First-principles data

## B$_{6}$As$_{5}$Sb in Cm
HSE12s results
computed band gap: 1.4 eV

## In$_{2}$Al$_{4}$PSb$_{5}$ in Cm, biaxial ε$_{∥}$ = -1.2%, (001) plane
DFT-HSE06 results
computed band gap: 1.1 eV

## Zr$_{8}$Ir$_{5}$RhCo$_{2}$ in Cm
DFT-HSE06 results
computed band gap: 0.0 eV

## Gd$_{3}$S$_{2}$F$_{4}$ in I4/mmm, +3% [001] uniaxial strain
DFT-HSE06 results
computed band gap: 0.0 eV